HfZrTiMnAl$_{3}$ (space group P3m1, #156)
functional: SevenNet-l3i5 (machine-learned potential)
remark: doubtful: the cells may differ in a second way, such as a distortion that only some of them made, so their differences needn't come from the stated change
energy relative to the composition-weighted average of Hf$_{2}$TiMnAl$_{3}$ and Zr$_{2}$TiMnAl$_{3}$ in their P6mm forms: 10.52 meV per atom